Calculated properties

Task: estimate the PET-OMat-S (machine-learned potential) result for Hf2Ti5N7 in C2/m (C2/m order with 43% unlike pairs).
Answer: formation energy -1.78 eV per atom

Task: estimate the DFT (LDA) result for AlBN2 in Cm, No. 8 (remark: doubtful: it includes the strain energy of another functional's geometry).
Answer: formation energy -1.31 eV per atom

Q: What does PBE+D3(BJ) give for Ti2Pt3Se10 in P-3m1?
A: The formation energy is -0.65 eV per atom.

Q: What does MACE-MPA-0 (machine-learned potential) give for RuIr3O8 in R-3, No. 148?
A: The formation energy is -0.90 eV per atom.

Task: estimate the DFT-PBEsol result for Li2NiZrS4 in P2/m.
Answer: formation energy -1.16 eV per atom

Q: What does SCAN give for AuCuI2 in P3m1 (remark: doubtful: it includes the strain energy of another functional's geometry)?
A: The formation energy is -0.11 eV per atom.

Q: What does DFT-PBE give for Ge3Si in R3m, No. 160?
A: The formation energy is 0.02 eV per atom.

Q: What does DFT-PBEsol give for NaW2O4 in Fd-3m, No. 227?
A: The formation energy is -1.46 eV per atom.